ScTiTaO6 [P42nm] | r²SCAN | occupation n_3d per Sc atom 1.1 | occupied Sc 3d band center relative to the valence band maximum -3.16 eV | occupation n_3d per Ti atom 1.9 | occupied Ti 3d band center relative to the valence band maximum -3.59 eV | occupation n_5d per Ta atom 2.3 | occupied Ta 5d band center relative to the valence band maximum -4.10 eV
PdP$_{4}$ [P2$_{1}$/c, No. 14] | r²SCAN | second-order elastic constant C$_{11}$ 165 GPa | second-order elastic constant C$_{12}$ 68.2 GPa | second-order elastic constant C$_{13}$ 71.8 GPa | second-order elastic constant C$_{22}$ 143 GPa | second-order elastic constant C$_{23}$ 73.7 GPa | second-order elastic constant C$_{33}$ 139 GPa
Pt$_{12}$Zn$_{3}$Al [P4/mmm, No. 123] | r²SCAN | second-order elastic constant C$_{11}$ 312 GPa | second-order elastic constant C$_{12}$ 201 GPa | second-order elastic constant C$_{13}$ 203 GPa | second-order elastic constant C$_{33}$ 310 GPa | second-order elastic constant C$_{44}$ 108 GPa | second-order elastic constant C$_{66}$ 106 GPa
YNiPtGa [P6$_{3}$mc, No. 186] | r²SCAN | main component V$_{zz}$ of the EFG tensor at Y -6.18 ×10²¹ V/m² | asymmetry parameter η of the Y EFG tensor 0.00 | main component V$_{zz}$ of the EFG tensor at Ni -1.20 ×10²¹ V/m² | asymmetry parameter η of the Ni EFG tensor 0.00 | magnitude of the Ni quadrupole coupling constant 4.70 MHz | highest nuclear quadrupole resonance frequency of nickel 2.35 MHz
Y$_{3}$RhO$_{6}$ [R$\bar{3}$, No. 148] | r²SCAN | m$_{e}$* (∥ ab) 4.2 m_0 | conduction-band effective mass along c 5.0 m_0
Co4SmB [P6/mmm] | r²SCAN | total magnetization excluding 4f moments 4.4 μB per formula unit | magnetization excluding 4f moments 0.68 T | degree of spin polarisation at the Fermi energy in per cent (4f moments omitted) -29
FeNiCu [Imm2, No. 44] | r²SCAN | bare conduction-electron plasma energy E$_{p}$ 6.88 eV | lowest bare plasma energy over all polarisations 6.40 eV | lowest plasmon excitation energy 11.65 eV | −Re(ε)/Im(ε) at a wavelength of 633 nm 0.14 | α$_{s}$ (opaque sample) 34 % | visible transmittance T$_{vis}$ at a film thickness of 10 nm 18 %
Ag$_{2}$PbGeF$_{8}$ [P2/m, No. 10] | r²SCAN | m*$_{h}$,b 4.7 m_0 | m* of holes at 4° from the c-axis 14 m_0
ScTiAl$_{2}$ [P4/mmm, No. 123] | r²SCAN | Im ε$_{inter}$ at ħω = 3 eV 13 | Im ε$_{inter}$ at ħω = 5 eV 8.8
Nb2VRu [P4/mmm] | r²SCAN | N_4d(E$_{F}$) of Nb in states/(eV·Nb atom) 0.34 | N_3d(E$_{F}$) of V in states/(eV·V atom) 0.91 | N_4d(E$_{F}$) of Ru in states/(eV·Ru atom) 0.30
C$_{4}$H$_{14}$Cl$_{2}$N$_{2}$O [C2/c, No. 15] | r2SCAN+rVV10 | occupation n_2p per N atom 3.6 | occupied N 2p band center relative to the valence band maximum -6.98 eV | occupation n_3p per Cl atom 5.7 | occupied Cl 3p band center relative to the valence band maximum -0.37 eV
beta-RuP$_{4}$ [P$\bar{1}$, No. 2] | r²SCAN | electron DOS mass m$_{de}$ 0.86 m_0 | conduction band effective density of states N$_{c}$ at 300 K 2e+19 per cm³ | energy separation to the next conduction band 0.27 eV | m$_{h}$* 0.73 m_0 | density-of-states mass m$_{d}$* for holes 1.7 m_0 | effective density of states at the valence band edge at 300 K 5.5e+19 per cm³